{"formula": "monoclinic HfO2", "sg": "P21/c", "case": "interstitial H next to interstitial N, net spin 1 μB at charge +1 and 0 μB at charge 0, in a metastable form at charge +1", "xc": "DD-r2SCAN", "remark": "one charge is never the lowest (negative U)", "configuration-coordinate difference ΔQ between the q = +1 and q = 0 equilibrium geometries [amu^½ Å]": 4.41, "largest atom displacement on changing charge state, +1/0 [Å]": 0.48}
{"formula": "β-Si3N4", "sg": "P63/m", "case": "interstitial Ti, net spin 2 μB at charge 0 and 1 μB at charge -1, in a metastable form at charge 0", "xc": "r2SCAN", "remark": "one charge is never the lowest (negative U)", "configuration-coordinate difference ΔQ between the q = 0 and q = -1 equilibrium geometries [amu^½ Å]": 2.81, "largest atom displacement on changing charge state, 0/-1 [Å]": 0.36}
{"formula": "diamond cubic Si", "sg": "Fd-3m", "case": "vacancy of Si next to a vacancy of Si, net spin 1 μB at charge +1 and 0 μB at charge 0", "xc": "HSE06", "remark": "may be a broken-symmetry spin state", "configuration-coordinate difference ΔQ between the q = +1 and q = 0 equilibrium geometries [amu^½ Å]": 1.69, "largest atom displacement on changing charge state, +1/0 [Å]": 0.24}
{"formula": "α-quartz silicon(IV) oxide", "case": "Os_{Si}, spin-polarized, total moment 1 μB at charge state +1 and 0 μB at charge state 0", "xc": "HSE06", "remark": "the spin is unsure", "configuration-coordinate difference ΔQ between the q = +1 and q = 0 equilibrium geometries [amu^½ Å]": 3.31, "largest atom displacement on changing charge state, +1/0 [Å]": 0.27}
{"formula": "gallium mononitride (GaN)", "case": "Au_{Ga}, spin-polarized, total moment 3 μB at charge state +1 and 2 μB at charge state 0", "xc": "r2SCAN", "configuration-coordinate difference ΔQ between the q = +1 and q = 0 equilibrium geometries [amu^½ Å]": 2.67, "largest atom displacement on changing charge state, +1/0 [Å]": 0.16}
{"formula": "4H-carborundum", "sg": "P6_3mc", "case": "V_{C}–V_{C} center, at the h site of C and the k site of C, spin moment 0 μB in charge state +2 and 1 μB in charge state +1", "xc": "DD-r2SCAN", "configuration-coordinate difference ΔQ between the q = +2 and q = +1 equilibrium geometries [amu^½ Å]": 1.52, "largest atom displacement on changing charge state, +2/+1 [Å]": 0.19}